First-principles data

CdS4Sn5Te2 [C2/m] | HSE06 (remark: doubtful: it includes the strain energy of another functional's geometry) | energy of mixing from CdSn5Te6 and CdSn5S6 in the C2/m structure: 43.38 meV/atom
CdSn5Te5S [Cm] | HSE06 (remark: doubtful: it includes the strain energy of another functional's geometry) | energy of mixing from CdSn5Te6 and CdSn5S6 in the C2/m structure: 0.444 meV/atom